First-principles data

[r²SCAN+rVV10 with HSE06 band edges] Bi2Se2S in R3m, #160, point defect Se_Bi, 3a site, fractional coordinates 0, 0, 0, growth limit where the defect forms most readily (remark: further charges may be stable): formation energy with Fermi level at valence band top (charge +1) = 0.35 eV, formation energy with Fermi level at valence band top (charge 0) = 0.97 eV, formation energy with Fermi level at valence band top (charge -1) = 1.49 eV
[DFT-r2SCAN] DyCuSi in P63/mmc, #194, (10-12) face, outermost layer CuSi, subsurface 2 Dy: surface energy = 1.40 J/m2
[r²SCAN with HSE06 band edges] lapieite (CuNiSbS3): p type limit above valence band = 0.28 eV, n type limit below conduction band = 0.07 eV
[DFT-r2SCAN] zinc-blende ZnS, interstitial Cl (Cl_i) diffusion, 1- charge state: migration barrier (in all three dimensions) = 0.44 eV
[r²SCAN with HSE06 band edges] Pr2MoB2O9 in P-1, #2, point defect F_O, site multiplicity 2, Wyckoff letter i, coordinates 0.36, 0.06, 0.38: emission width at 300 K (hole capture at charge 0) = 0.71 eV
[r²SCAN+rVV10] Nb(S2)(P2S6) in Cmce, #64, (001) face, outermost layer S, subsurface 2 S: cleavage energy = 12.1 meV/Å², tensile surface stress averaged over directions = 0.0 N/m
[r²SCAN+rVV10 with HSE06 band edges] GeSb4S7 in P21/m, #11, point defect N_S, 2e site (0.26, 0.25, 0.46): transition level above valence band (+1/-1) = 0.52 eV, transition level below conduction band (+1/-1) = 1.11 eV
[DFT-r2SCAN] Ca0.75Sc0.25Cu2Si2 in I4/mmm, random alloy: mixing energy = 5.4 meV/atom, interaction parameter = 0.143 eV per shared site, density = 4.77 g/cm³, volume above Vegard's law = -0.1 %